Ba3Bi2P4O16 (#15), (2 0 -1) surface plane by r²SCAN -> surface energy 0.58 J/m²
Al4Fe8Tb (#139), (1 0 1) surface plane by r²SCAN -> surface energy 1.94 J/m²
CuSc3Si2 (#62), (0 1 3) surface plane by r²SCAN+rVV10 -> surface energy 1.54 J/m²
pentaniobium trisilicide (#140), (1 1 2) surface plane by GGA-PBEsol -> surface energy 2.53 J/m²